DFT results

Calculations on the gas-phase reaction of Ru(dmbd)(CO)2 with SiH2Cl2 yielding Ru(SiH2Cl)(dmbd)Cl(CO)2 via oxidative addition (dmbd: 2,3-dimethylbutadiene) with ωB97M-V//ωB97X-D3(BJ) yield a κ_Eck at 100 °C for the highest-lying TS of 1, a κ_Eck at 200 °C for the highest-lying TS of 1, a κ_Eck at 300 °C for the highest-lying TS of 1 and a κ_Eck at 400 °C for the highest-lying TS of 1.
With ωB97M-V//ωB97X-D3(BJ), we obtain for the gas-phase silylation Ru(EtCp)(dmpd) + SiH4 → Ru(EtCp)(SiH3) + Hdmpd (Hdmpd: 2,4-dimethyl-1,3-pentadiene, dmpd: 2,4-dimethylpentadienyl) a κ_Eck at 100 °C for the highest-lying TS of 1, a κ_Eck at 200 °C for the highest-lying TS of 1, a κ_Eck at 300 °C for the highest-lying TS of 1 and a κ_Eck at 400 °C for the highest-lying TS of 1.
With ωB97M-V//ωB97X-D3(BJ), we obtain for the gas-phase reaction HfCp2Cl2 + SiH3OSiOSiH3 → Hf(SiCl(OSiH3)2)Cp2Cl (second reactant: a molecular model of a twofold Si, which is a silylene; surface modeled: silica) a κ_Eck at 100 °C for the highest-lying TS of 1, a κ_Eck at 200 °C for the highest-lying TS of 1, a κ_Eck at 300 °C for the highest-lying TS of 1 and a κ_Eck at 400 °C for the highest-lying TS of 1.
Calculations on the gas-phase ligand exchange TiBr4 + SiH(CH3)3 → TiHBr3 + SiBr(CH3)3 with ωB97M-V//ωB97X-D3(BJ) yield a κ_Eck at 100 °C for the highest-lying TS of 1, a κ_Eck at 200 °C for the highest-lying TS of 1, a κ_Eck at 300 °C for the highest-lying TS of 1 and a κ_Eck at 400 °C for the highest-lying TS of 1.